amorphous InGaZnO4, Zn atom (with a share of the trapped electrons; neighbours O at 1.96, 2.00 and 2.18 Å; nearest metal Zn at 2.55 Å; 4.4 Å from the defect) at an O vacancy holding one H (charge -1; as H on metal; the missing O was bonded to 1 In, 2 Ga and 1 Zn; nearest metals Ga at 1.8 Å, Ga at 2.1 Å, In at 2.3 Å, Zn at 2.4 Å and In at 3.7 Å); r²SCAN (remark: such values missed their lab check; a learned potential made the glass; metals trap two of the electrons, and in HSE06 such forms are almost never as stable as charge +1); quadrupole coupling C_Q of ⁶⁷Zn: -19.6 MHz; field-gradient asymmetry η: 0.58
amorphous In-Ga-Zn-O (In:Ga:Zn = 1:1:2), Zn atom (bonded to 4 O at 1.91 to 2.14 Å), pristine, quenched model 2; LAK on r²SCAN geometries (remark: such values missed their lab check; a learned potential made the glass); quadrupole coupling C_Q of ⁶⁷Zn: -19.5 MHz
amorphous In-Zn-O with In:Zn = 1:1, Zn atom (bonded to 4 O at 1.89 to 2.04 Å) (the higher in coupling of 2 such), pristine, quenched model 1; r²SCAN (remark: such values missed their lab check; a learned potential made the glass); quadrupole coupling C_Q of ⁶⁷Zn: -22.8 MHz; field-gradient asymmetry η: 0.62
amorphous In-Ga-Zn-O (In:Ga:Zn = 4:2:3), Zn atom (bonded to 5 O; 3.90 Å from the defect) at interstitial H (charge -1; as H on metal; nearest metals Zn at 1.7 Å, Zn at 1.8 Å, In at 2.4 Å, In at 3.2 Å and Ga at 3.2 Å); HSE06 on r²SCAN geometries (remark: such values missed their lab check; a learned potential made the glass; usually not the lowest form at this charge; includes a lasting rearrangement of the glass); quadrupole coupling C_Q of ⁶⁷Zn: 35.9 MHz
amorphous In-Zn-O with In:Zn = 1:3, Zn atom (bonded to 4 O; 2.77 Å from the defect) at an O vacancy holding one H (charge +1; as H on metal; the missing O was bonded to 2 In and 2 Zn; nearest metals Zn at 1.8 Å, Zn at 2.3 Å, In at 2.5 Å, In at 2.6 Å and Zn at 2.8 Å); HSE06 on r²SCAN geometries (remark: such values missed their lab check; a learned potential made the glass; the sign means little, as η is near 1); quadrupole coupling C_Q of ⁶⁷Zn: -23.2 MHz
amorphous In-Ga-Zn oxide (In:Ga:Zn = 3:1:2), Zn atom (bonded to 4 O; 3.25 Å from the defect) at an O vacancy holding one H (charge -1; as H on metal; the missing O was bonded to 2 In, 1 Ga and 1 Zn; nearest metals Ga at 1.9 Å, Zn at 1.9 Å, In at 2.1 Å, In at 2.3 Å and In at 3.7 Å); HSE06 on r²SCAN geometries (remark: such values missed their lab check; a learned potential made the glass; metals trap two of the electrons, and in HSE06 such forms are almost never as stable as charge +1); quadrupole coupling C_Q of ⁶⁷Zn: -20.8 MHz
amorphous In-Ga-Zn oxide (In:Ga:Zn = 1:1:4), Zn atom (bonded to 4 O at 1.91 to 2.07 Å), defect-free, quenched sample 3; HSE06 on r²SCAN geometries (remark: such values missed their lab check; a learned potential made the glass); quadrupole coupling C_Q of ⁶⁷Zn: -19.8 MHz
amorphous Ga-Zn oxide (Ga:Zn = 1:5), Zn atom (with a share of the trapped electrons; neighbours O at 1.91, 2.05 and 2.37 Å; nearest metal Zn at 2.50 Å; 2.4 Å from the defect) at interstitial H (charge -1; as a hydroxyl; nearest metals Zn at 2.3 Å, Zn at 2.4 Å, Ga at 2.5 Å, Zn at 2.5 Å and Zn at 2.6 Å); HSE06 on r²SCAN geometries (remark: such values missed their lab check; a learned potential made the glass; it may ionize in a larger cell; metals trap two of the electrons, and in HSE06 such forms are almost never as stable as charge +1; includes a lasting rearrangement of the glass; the sign means little, as η is near 1); quadrupole coupling C_Q of ⁶⁷Zn: -33.6 MHz; field-gradient asymmetry η: 0.86
amorphous In-Zn oxide (In:Zn = 1:2), Zn atom (neighbours O at 1.95, 1.99 and 2.18 Å; H at 1.55 Å; nearest metal Zn at 2.73 Å; 1.55 Å from the defect) at interstitial H (charge -1; as H on metal; nearest metals Zn at 1.5 Å, In at 2.2 Å, Zn at 2.5 Å, In at 2.6 Å and Zn at 2.8 Å); LAK on r²SCAN geometries (remark: such values missed their lab check; a learned potential made the glass; usually not the lowest form at this charge; includes a lasting rearrangement of the glass); quadrupole coupling C_Q of ⁶⁷Zn: 29.1 MHz; field-gradient asymmetry η: 0.64
amorphous In-Ga-Zn oxide (In:Ga:Zn = 1:3:6), Zn atom (bonded to 4 O; 3.02 Å from the defect) at interstitial H (charge -1; as H on metal; nearest metals Zn at 1.6 Å, Zn at 1.7 Å, Zn at 2.7 Å, Zn at 3.0 Å and Zn at 3.0 Å); HSE06 on r²SCAN geometries (remark: such values missed their lab check; a learned potential made the glass; usually not the lowest form at this charge; the sign means little, as η is near 1); quadrupole coupling C_Q of ⁶⁷Zn: -28.1 MHz
amorphous In-Ga-Zn-O (In:Ga:Zn = 5:1:6), Zn atom (bonded to 4 O; 3.21 Å from the defect) at an O vacancy holding two H (charge +2; as one H on metal and a hydroxyl; the missing O was bonded to 2 In and 1 Ga; nearest metals Ga at 1.7 Å, In at 2.1 Å, Zn at 3.2 Å, In at 3.3 Å and Zn at 3.4 Å); HSE06 on r²SCAN geometries (remark: such values missed their lab check; a learned potential made the glass); quadrupole coupling C_Q of ⁶⁷Zn: -20.9 MHz
amorphous In-Ga-Zn-O (In:Ga:Zn = 2:1:2), Zn atom (bonded to 4 O; 3.89 Å from the defect) at an O vacancy holding one H (charge -1; as H on metal; the missing O was bonded to 3 In and 1 Ga; nearest metals Ga at 1.6 Å, In at 2.2 Å, In at 2.4 Å, In at 2.5 Å and Ga at 3.4 Å); HSE06 on r²SCAN geometries (remark: such values missed their lab check; a learned potential made the glass; it may ionize in a larger cell; metals trap two of the electrons, and in HSE06 such forms are almost never as stable as charge +1; includes a lasting rearrangement of the glass); quadrupole coupling C_Q of ⁶⁷Zn: 26.9 MHz